DFT results

Q: What does RPBE give for a sheet of Cr₃S₄?
A: The density of states within about 0.2 eV of the Fermi level is 0.580 states/eV per atom, the spin polarisation near the Fermi level is 62.91 % and the largest spin moment on one atom is 3.217 μB.

Task: estimate the PBE+D3(BJ) result for Ca2O (R-3m) (on the lattice of Ca2N).
Answer: density of states within about 0.2 eV of the Fermi level 0.466 states/eV per atom, mean Fermi velocity 2.836 10⁵ m/s, Drude plasma energy (mean over directions) 2.185 eV, Drude plasma energy (in the basal plane) 2.298 eV, Drude plasma energy (along c) 1.939 eV and resistivity times mean free path, ρλ (mean over directions) 36.25 10⁻¹⁶ Ω m²

Q: What does PBE+D3 give for Cd₂Zn₃O₅ (Immm) (pressurized to 4 GPa) (remark: doubtful)?
A: The density of states within about 0.2 eV of the Fermi level is 0.055 states/eV per atom.

Q: What does GGA-PBE give for GaAlNSb (Pmm2)?
A: The density of states within about 0.2 eV of the Fermi level is 0.317 states/eV per atom and the mean Fermi velocity is 7.434 10⁵ m/s.

Task: estimate the GGA-PBE result for MgGd2Ge2 (P4/mbm) (-0.75% uniaxial strain along [001]).
Answer: density of states within about 0.2 eV of the Fermi level 0.332 states/eV per atom, spin polarisation near the Fermi level -3.17 %, largest spin moment on one atom 6.812 μB, energy relative to the unstrained cell 0.407 meV/atom and uniaxial stress, positive in tension -0.734 GPa

Task: estimate the LDA result for MnP-type PtGe (Pnma) (biaxially strained by +1.5% in the (001) plane).
Answer: density of states within about 0.2 eV of the Fermi level 0.245 states/eV per atom, energy relative to the unstrained cell 5.138 meV/atom and mean in-plane stress, positive in tension 3.469 GPa

Q: What does PBE+rVV10L give for PtAu (R3̄m)?
A: The density of states within about 0.2 eV of the Fermi level is 0.602 states/eV per atom and the mean Fermi velocity is 6.241 10⁵ m/s.

Task: estimate the GGA-PBE result for MnPtNi₂ (Pmmm) (+0.5% strain applied along the [001] axis).
Answer: density of states within about 0.2 eV of the Fermi level 1.214 states/eV per atom, mean Fermi velocity 2.301 10⁵ m/s, spin polarisation near the Fermi level -18.71 %, largest spin moment on one atom 3.508 μB, energy relative to the unstrained cell 0.274 meV/atom and uniaxial stress, positive in tension 1.062 GPa

Q: What does GGA-PBEsol give for HfNi2Sb (P63/mmc)?
A: The density of states within about 0.2 eV of the Fermi level is 0.693 states/eV per atom.

Q: What does LDA give for CuSbSe₂ (P3m1)?
A: The density of states within about 0.2 eV of the Fermi level is 0.528 states/eV per atom and the mean Fermi velocity is 4.072 10⁵ m/s.

Task: estimate the LDA result for B2 LuAg.
Answer: density of states within about 0.2 eV of the Fermi level 0.549 states/eV per atom and mean Fermi velocity 6.123 10⁵ m/s

Task: estimate the LDA result for a sheet of SnCl₅.
Answer: density of states within about 0.2 eV of the Fermi level 0.728 states/eV per atom

Task: estimate the LDA result for α-NiS (P63/mmc) (-2.4% biaxial strain in the (0001) plane).
Answer: density of states within about 0.2 eV of the Fermi level 0.578 states/eV per atom, mean Fermi velocity 3.590 10⁵ m/s, energy relative to the unstrained cell 11.60 meV/atom and mean in-plane stress, positive in tension -6.147 GPa

Q: What does GGA-PBEsol give for HfZr₅Au₂Ag (Fmm2) (biaxially strained by +3% in the (001) plane)?
A: The density of states within about 0.2 eV of the Fermi level is 0.657 states/eV per atom, the energy relative to the unstrained cell is 9.952 meV/atom and the mean in-plane stress, positive in tension is 2.739 GPa.

Task: estimate the revPBE result for AuAgGa₂ (Fm3̄m) (pressurized to 3 GPa).
Answer: density of states within about 0.2 eV of the Fermi level 0.370 states/eV per atom and mean Fermi velocity 11.43 10⁵ m/s

Q: What does RPBE give for antiperovskite Fe₃NiN?
A: The density of states within about 0.2 eV of the Fermi level is 0.935 states/eV per atom, the spin polarisation near the Fermi level is -69.22 % and the largest spin moment on one atom is 2.500 μB.

Task: estimate the revPBE result for FeMoPBi (Pm).
Answer: density of states within about 0.2 eV of the Fermi level 0.805 states/eV per atom, spin polarisation near the Fermi level -8.55 % and largest spin moment on one atom 1.351 μB

Q: What does SCAN give for TaW₂ (Fmmm) (uniaxial [001] strain of +2.4%, laterally clamped)?
A: The density of states within about 0.2 eV of the Fermi level is 0.433 states/eV per atom and the mean Fermi velocity is 8.105 10⁵ m/s.

Q: What does GGA-PBE give for PdNi₃Sn₄ (Pm) (biaxially strained by +3% in the (100) plane)?
A: The density of states within about 0.2 eV of the Fermi level is 0.365 states/eV per atom.

Q: What does GGA-PBEsol give for L12-ordered Au₃Cu (biaxially strained by +0.5% in the (001) plane) (remark: doubtful)?
A: The density of states within about 0.2 eV of the Fermi level is 0.264 states/eV per atom.

Task: estimate the GGA-PBEsol result for InGaTe₂ (P4/mmm).
Answer: density of states within about 0.2 eV of the Fermi level 0.433 states/eV per atom

Q: What does rVV10 give for Ti₃Cu (Pm3̄n) (remark: doubtful: the average over energy may be far from the value at the Fermi level itself, and can even change the other way)?
A: The density of states within about 0.2 eV of the Fermi level is 1.367 states/eV per atom.

Task: estimate the GGA-PBEsol result for LuRu₃C (Pm3̄m) (biaxially strained by +2.4% in the (110) plane).
Answer: density of states within about 0.2 eV of the Fermi level 0.802 states/eV per atom, energy relative to the unstrained cell 22.09 meV/atom and mean in-plane stress, positive in tension 10.48 GPa

Q: What does LDA give for IrCu₂Al (Cmmm)?
A: The density of states within about 0.2 eV of the Fermi level is 0.569 states/eV per atom and the mean Fermi velocity is 4.125 10⁵ m/s.